Calculations on PtIrPd2Ge4 (#6) with PBEsol yield a density of 11.74 g/cm³, a mean distance to the nearest neighbour of 2.465 Å, a lattice constant a of 5.656 Å, a lattice constant b of 3.620 Å, a lattice constant c of 6.153 Å and a β of the conventional cell of 90.15 °. Calculations on Sc2LaS4Br (#123) with r2SCAN (remark: doubtful) yield a static dielectric constant of 14.2. With LDA, we obtain for VZr2HfS8 (#156) a formation energy of -1.59 eV per atom. With PET-OMat-S (machine-learned potential), we obtain for GaAlS3 (Cc) (-1.5% biaxial strain in the (001) plane) a volume of 22.2 Å³ per atom. With LDA, we obtain for AlGaInN3 (#156) (remark: doubtful: it includes the strain energy of another functional's geometry) a formation energy of -0.81 eV per atom. With PBEsol, we obtain for CuAlCl4 (P-42c) (+4.5% shear strain between [001] and [110]) (remark: without LO-TO splitting) a highest zone-center phonon frequency of 500 cm⁻¹. Calculations on YSi2TaO8 (#119) with MACE-MPA-0 (machine-learned potential) yield a volume of 11.4 Å³ per atom. Experiment gives InSb (zincblende, F-43m) a bulk modulus of 47.4 GPa. Calculations on wurtzite indium(III) antimonide (initial space group Cmc21) with r2SCAN+SOC yield a bulk modulus of 43 GPa. With r2SCAN+rVV10, we obtain for In2PAs (#31) a calculated smallest direct gap of 0.308 eV. With PBEsol, we obtain for fcc niobium metal (remark: doubtful: the cell is unstable against strain in DFT) an elastic constant C11 of -21.95 GPa, an elastic constant C12 of 272.6 GPa and an elastic constant C44 of -61.22 GPa. With PBEsol, we obtain for NiMgH2 (#123) a density of states within about 0.2 eV of the Fermi level of 0.172 states/eV per atom and a mean Fermi velocity of 7.904 10⁵ m/s. With MACE-MPA-0 (machine-learned potential), we obtain for NbSiC2 (P3m1) a volume of 12.4 Å³ per atom. With r2SCAN, we obtain for AlTaO4 (Cmc21) (+1.5% biaxial strain in the (001) plane) a calculated smallest direct gap of 3.544 eV. Calculations on Ni2PtCoSi4 (#6) (under uniaxial strain of +2% in the [001] direction) with GFN1-xTB (tight binding) (remark: doubtful: it relaxed to a cell whose proportions differ from the given one's by over 8%) yield a volume of 14.1 Å³ per atom. With rev-vdW-DF2, we obtain for CdHgS2 (#156) a formation energy of -0.44 eV per atom. With rev-vdW-DF2, we obtain for TiTa2Zr2Se10 (#156) a density of 6.674 g/cm³, a mean distance to the nearest neighbour of 2.632 Å, a lattice constant a of 3.594 Å, a lattice constant c of 30.74 Å and a mean distance from the Zr site to its 6 nearest neighbours of 2.668 Å. With r2SCAN, we obtain for CuNi (P4/mmm) a net magnetic moment of 0.31 μB per atom. With PBE, we obtain for ZrGeO4 (Cmmm) a hole mass (harmonic mean over directions) of 1.769 m_e. With LDA, we obtain for Ni2PdTiSi4 (#6) (-3% (001) biaxial strain) a calculated band gap of 0.00 eV. With PBE, we obtain for FeBiSc2O6 (#146) a largest spin moment on one atom of 4.135 μB. Calculations on AlCuAgPt (#47) with TPSS yield a density of states within about 0.2 eV of the Fermi level of 0.365 states/eV per atom and a mean Fermi velocity of 7.276 10⁵ m/s. Calculations on Zr3HfS8 (#215) with PBEsol (remark: doubtful) yield a mean electronic relative permittivity of 14.05. Calculations on InScN2 (#123) (under an applied pressure of 3 GPa) with PBE yield a lattice constant a of 3.238 Å, a lattice constant c of 4.631 Å, a density of 6.421 g/cm³, a mean distance to the nearest neighbour of 2.290 Å, a shortest distance from In to its first shell of neighbours of 2.290 Å and a longest distance from In to its first shell of neighbours of 2.316 Å. Calculations on a freestanding sheet of WSeTe (under an in-plane biaxial strain of -1%) with PBE0@PBE (remark: doubtful) yield an electron affinity of 3.27 eV. Calculations on TaNbO4 (P21/c) with LAK yield a density of states within about 0.4 eV of the Fermi level of 0.393 states/eV per atom. Calculations on NbMnSi2 (#4) (under uniaxial strain of +1.6% in the [010] direction, other dimensions fixed) with PBEsol yield a net magnetic moment of 0.28 μB per atom. Calculations on eta2-AlCu (C2/m) (+1.5% uniaxial strain along [001]) with EAM (force field) yield an energy relative to the unstrained cell of 1.155 meV/atom and a uniaxial stress, positive in tension of 1.876 GPa. With PBEsol, we obtain for HZO (#119) a density of 6.575 g/cm³, a mean distance to the nearest neighbour of 2.061 Å, a lattice constant a of 3.994 Å, a lattice constant c of 10.56 Å and a mean distance from the Zr site to its 6 nearest neighbours of 2.088 Å. In the lab, unstrained SbSI (paraelectric, Pnma) shows a smallest direct gap of 1.88 eV (along c, 298 K, E parallel to c, absorption edge). Calculations on antimony sulfide iodide (#62) (+2% (001) biaxial strain) with HSE06@PBE yield a calculated smallest direct gap of 2.319 eV. With PBEsol, we obtain for vacancy-ordered double perovskite cesium tin(IV) chloride (#225) (under uniaxial strain of +2.4% in the [001] direction, other dimensions fixed) (remark: doubtful) a hole mass (harmonic mean over directions) of 1.704 m_e. Calculations on GaAuNI (#160) with r2SCAN+D3(BJ) yield a formation energy of 0.15 eV per atom. With GLLB-SC, we obtain for AlGa5P6 (#156) (under uniaxial strain of -1% in the [1-100] direction) a mean electron effective mass of 0.33 electron masses.